First-principles data

Calculations on the (010) facet of orthorhombic Pt$_5$Al (space group Cmmm) (11.7 Å film) with r2SCAN+SOC yield a work function of 5.44 eV.
Calculations on the (101) facet of tetragonal Sc$_4$ZrNi$_5$ (space group P4/mmm) (9.2 Å film) with HSE06 hybrid DFT yield a work function of 3.67 eV.